| crystal | system | method | remark | segregation energy from a substitutional site in bulk Cu (negative if bound) [eV] |
|---|---|---|---|---|
| palladium at the Σ9 (221)[1$\bar{1}$0] symmetric tilt grain boundary in fcc copper | substituting for Cu 3.4 Å from the boundary plane, one solute atom per 0.77 nm² | r²SCAN | this method missed its lab check | -0.01 |